* orthorhombic FeAg₃F₇ [Cmmm, No. 65], +1.8% shear deformation between [100] and [001]: HSE06 hybrid DFT maximum site-projected spin moment 4.353 μB